| crystal | space group | case | theory | result |
|---|---|---|---|---|
| (100)-oriented WMo2O6 surface | P4_2/mnm, tetragonal | slab thickness = 7.4 Å | r²SCAN | mean distance to the nearest neighbour 1.916 Å; distance between the film's outermost nuclei 7.487 Å; shortest distance between two atoms 1.833 Å |
| HgZn2S3 | - | (11-20)-oriented slab, thickness: approx. 8 Å, indexing: ordered cell, substitution: Se for outermost S | PBEsol | mean distance to the nearest neighbour 2.317 Å; height between the outermost atoms 7.057 Å; distance from a replaced site to the nearest atom of the rest of the film 2.387 Å |
| (100)-oriented ScHf2Si2 surface | P4/mbm, tetragonal | slab thickness = 10.5 Å | r²SCAN | mean distance to the nearest neighbour 2.595 Å; distance between the film's outermost nuclei 9.117 Å; shortest distance between two atoms 2.380 Å |
| (100)-oriented Pt2Cu5Ge surface | Pbam, orthorhombic | slab thickness = 5.2 Å | r²SCAN | mean distance to the nearest neighbour 2.472 Å; distance between the film's outermost nuclei 4.898 Å; shortest distance between two atoms 2.412 Å |
| (11-20)-oriented SrAuAs surface | P-6m2, hexagonal | slab thickness = 8.9 Å | r²SCAN | mean distance to the nearest neighbour 2.707 Å; distance between the film's outermost nuclei 7.008 Å; shortest distance between two atoms 2.472 Å |
| SrMgAg | - | (100)-oriented slab, thickness: approx. 8 Å, indexing: ordered cell, substitution: Pt for outermost Ag | PBEsol | mean distance to the nearest neighbour 2.787 Å; height between the outermost atoms 7.100 Å; distance from a replaced site to the nearest atom of the rest of the film 2.544 Å |
| (110)-oriented Ta5W4Ru surface | P4/mmm, tetragonal | slab thickness = 6.8 Å | r²SCAN | mean distance to the nearest neighbour 2.712 Å; distance between the film's outermost nuclei 4.550 Å; shortest distance between two atoms 2.589 Å |
| (100)-oriented K2CdGeO4 surface | I-4, tetragonal | slab thickness = 11.8 Å | r²SCAN | mean distance to the nearest neighbour 2.026 Å; distance between the film's outermost nuclei 10.33 Å; shortest distance between two atoms 1.703 Å |
| Ti2Ta | - | (10-11)-oriented slab, thickness ≈ 9 Å, Hf substituted for the outermost Ti | PBEsol | mean distance to the nearest neighbour 2.728 Å; height between the outermost atoms 7.326 Å; distance from a replaced site to the nearest atom of the rest of the film 2.759 Å |
| (10-10)-oriented MgIn2 surface | P-62m, hexagonal | slab thickness = 19.4 Å | r²SCAN | mean distance to the nearest neighbour 3.090 Å; distance between the film's outermost nuclei 18.17 Å; shortest distance between two atoms 3.008 Å |
| (11-20)-oriented Pd2AsTe surface | P-6m2, hexagonal | slab thickness = 9.9 Å | r²SCAN | mean distance to the nearest neighbour 2.575 Å; distance between the film's outermost nuclei 8.235 Å; shortest distance between two atoms 2.468 Å |
| (110)-oriented Rh5Pt surface | P4/mmm, tetragonal | slab thickness = 5.7 Å | r²SCAN | mean distance to the nearest neighbour 2.638 Å; distance between the film's outermost nuclei 3.768 Å; shortest distance between two atoms 2.618 Å |